Formula & Theory & Remark & Bond dissociation enthalpy at 298 K [kJ/mol] \\
\hline
gas-phase reaction AlBr2 → AlBr + Br & r²SCAN-D4//PBE0-D3(BJ) & not checked against measurements & 263.4 \\